DFT results

compound & space group & method & ratio of absorption cross-section to particle volume for a small sphere suspended in water at wavelengths of 400 to 700 nm [μm²/μm³] & ratio of absorption cross-section to particle volume for a small sphere suspended in water at wavelengths of 700 to 1350 nm [μm²/μm³] \\
\hline
tetragonal CaInP & No. 129 & r2SCAN+rVV10 & 18 & 10 \\